Calculated properties

Crystal & Symmetry & System & Method & Remark & Result \\
\hline
ZnTi2O2(AsO4)2 & P21/c & (100) slab, against: Si & band alignment (HSE06, as a correction to r2SCAN+rVV10) & about 0.4 eV more on a face of like energy & electron barrier height Φ_e from Si at the most stable surface calculated with HSE06 0.16 eV; lowest barrier to carrier injection from silicon with the HSE06 hybrid functional 0.16 eV \\
CaMg7Ni2O10 & C2/m & (001) slab, against: Si & band alignment (HSE06, as a correction to r2SCAN+U+rVV10) & - & electron barrier height Φ_e from Si at the most stable surface calculated with HSE06 4.38 eV; HSE06 hole injection barrier from silicon at the most stable surface -0.46 eV; lowest barrier to carrier injection from silicon with the HSE06 hybrid functional -0.46 eV \\